DFT results

When Pt2Mo-type Ni2V is calculated with PBEsol + Boltzmann transport (remark: the same calculation in r2SCAN missed its lab check), the phonon-limited resistivity at 373 K (along a) is 11.7 μΩ cm, the phonon-limited resistivity at 373 K (along b) is 16.0 μΩ cm, the phonon-limited resistivity at 373 K (along c) is 49.5 μΩ cm and the phonon-limited resistivity at 373 K (averaged over directions) is 17.9 μΩ cm. When hexagonal BiPd [P6_3/mmc] is calculated with r2SCAN with spin–orbit coupling + Boltzmann transport (remark: the same calculation in r2SCAN missed its lab check), the phonon-limited resistivity at 373 K (along a) is 17.0 μΩ cm, the phonon-limited resistivity at 373 K (along c) is 21.8 μΩ cm and the phonon-limited resistivity at 373 K (averaged over directions) is 18.4 μΩ cm. When hexagonal Al3Zr4 [P6/mmm] is calculated with PBEsol + Boltzmann transport (remark: the same calculation in r2SCAN missed its lab check), the phonon-limited resistivity at 373 K (along a) is 42.8 μΩ cm, the phonon-limited resistivity at 373 K (along c) is 21.1 μΩ cm and the phonon-limited resistivity at 373 K (averaged over directions) is 31.9 μΩ cm. When NiSi [Pmmn] (with the a axis shorter than b) is calculated with r2SCAN + Boltzmann transport (remark: this method missed its lab check), the phonon-limited resistivity at 373 K (along a) is 15.0 μΩ cm, the phonon-limited resistivity at 373 K (along b) is 14.4 μΩ cm, the phonon-limited resistivity at 373 K (along c) is 9.00 μΩ cm and the phonon-limited resistivity at 373 K (averaged over directions) is 12.1 μΩ cm. We ran r2SCAN + Boltzmann transport on AlC2Ta3 MAX phase (remark: this method missed its lab check) and found that its phonon-limited resistivity at 373 K (along a) is 31.9 μΩ cm, its phonon-limited resistivity at 373 K (along c) is 46.3 μΩ cm and its phonon-limited resistivity at 373 K (averaged over directions) is 35.6 μΩ cm. We ran r2SCAN + Boltzmann transport on tetragonal Co2Si2Y [I4/mmm] (remark: this method missed its lab check) and found that its phonon-limited resistivity at 373 K (along a) is 21.8 μΩ cm, its phonon-limited resistivity at 373 K (along c) is 10.5 μΩ cm and its phonon-limited resistivity at 373 K (averaged over directions) is 16.0 μΩ cm. We ran r2SCAN + Boltzmann transport on hcp Mg and found that its phonon-limited resistivity at 373 K (along a) is 5.56 μΩ cm, its phonon-limited resistivity at 373 K (along c) is 4.69 μΩ cm and its phonon-limited resistivity at 373 K (averaged over directions) is 5.24 μΩ cm. When rhombohedral Ca2GePd3 [R-3m] is calculated with r2SCAN with spin–orbit coupling + Boltzmann transport (remark: the same calculation in r2SCAN missed its lab check), the phonon-limited resistivity at 373 K (along a) is 23.1 μΩ cm, the phonon-limited resistivity at 373 K (along c) is 11.5 μΩ cm and the phonon-limited resistivity at 373 K (averaged over directions) is 17.3 μΩ cm.